Simulation summary

Cu2In2Sb (C2/m), (010) surface, 11.5 Å film | r2SCAN meta-GGA (remark: doubtful: it includes the strain energy of another functional's geometry) | surface energy: 0.67 J/m²
MgHg2Te3 (magnesium mercury telluride) (Imm2, orthorhombic), (100) slab, 9.2 Å thick layer | TASK | ionization potential: 5.47 eV